DFT results

Compound & Case & Theory & Remark & Result \\
\hline
surface reaction Ni(CO)4_ads → Ni(CO)3_ads + CO_ads on Ni2Al3(10-11), Al termination & - & rev-vdW-DF2 & this method missed its lab check & activation barrier from the adsorbed reactant 0.24 eV; energy of the transition state relative to the gas-phase reactant -1.91 eV \\
H2* → 2 H* on Al/Ni-terminated NiAl(110) with 4.3 N(CH3)2 per nm² preadsorbed & cell cross-section 0.94 nm^2 & optB88-vdW//rev-vdW-DF2 & the same calculation in rev-vdW-DF2 missed its lab check on clean surfaces' barriers; the barrier may be far too high, as the path may not begin at the reactant's lowest pose & activation barrier from the adsorbed reactant 0.43 eV; reverse activation barrier from the separately adsorbed products 1.07 eV; energy of the transition state less that on the clean surface, both relative to the gas 0.07 eV \\
the reaction Rh(CH2CHCHCH2)(Cp)* → Rh(CH2CHCCH2)(Cp)* + H* on Rh(111) precovered with 1.9 (Cp) per nm² & 1.57 nm² cell & RPBE//rev-vdW-DF2 & an adsorbate's ring lies on the surface, and has nearly left its metal; an adsorbed state may be short-lived; DFT didn't follow the whole path; the reactant is unbound in this method, so this means little & activation barrier from the adsorbed reactant 1.22 eV \\
SiH2Cl2* → SiH2Cl* + Cl* on Si-terminated NbSi2(10-12) with 9.1 Cl nm⁻² preadsorbed & cell cross-section 1.53 nm^2 & optB88-vdW//rev-vdW-DF2 & the same calculation in rev-vdW-DF2 missed its lab check on clean surfaces' barriers; the surface itself rearranges; the layer rearranges into a lower form than its reference; an adsorbed state may be short-lived; it may split as it lands; the layer has a lower arrangement that the search missed; counts from the reactant's rearranged layer; the top may be too high, as its layer is in a higher form than the reactant's; the search may have missed a lower arrangement of the layer; may include a further rebuilding of the surface; only an estimate, as no saddle converged & activation barrier from the adsorbed reactant 1.95 eV \\
reaction Ir(MeCp)(cod)* → Ir(cyclo[CCH2CH2CHCHCH2CH2CH])(MeCp)* + H* on Ir(111) precovered with 7.4 O per nm² & 1.61 nm² cell, cod: 1,5-cyclooctadiene & RPBE//rev-vdW-DF2 & includes a transfer of charge that depends on the cell, and is probably overstated; the reactant is unbound in this method, so this means little & activation barrier from the adsorbed reactant 1.94 eV \\
the reaction CoH(PF3)* → CoH* + PF3* on Co/Si-terminated CoSi2(110) & - & optB88-vdW//rev-vdW-DF2 & the same calculation in rev-vdW-DF2 missed its lab check & activation barrier from the adsorbed reactant 0.46 eV \\
decomposition of surface-bound (CH3)2NNH2 to surface-bound CH3N(CH2)NH2 and H on Ru(0001) with 2.9 coadsorbed CH2CHCH2 per nm² & cell cross-section 1.02 nm^2 & optB88-vdW//rev-vdW-DF2 & the same calculation in rev-vdW-DF2 missed its lab check on clean surfaces' barriers & activation barrier from the adsorbed reactant 0.82 eV; energy of the transition state less that on the clean surface, both relative to the gas 0.82 eV \\
elementary step SiCl4* → SiCl3* + Cl* on tetragonal MoSi2(112) (Si termination) with CO pre-adsorbed at 8.1 per nm² & cell cross-section 1.24 nm^2 & optB88-vdW//rev-vdW-DF2 & the same calculation in rev-vdW-DF2 missed its lab check on clean surfaces' barriers; the surface itself rearranges; the layer rearranges into a lower form than its reference; an adsorbed state may be short-lived; the layer has a lower arrangement that the search missed; counts from the reactant's rearranged layer; the top may be too high, as its layer is in a higher form than the reactant's; may include a further rebuilding of the surface & activation barrier from the adsorbed reactant 1.10 eV \\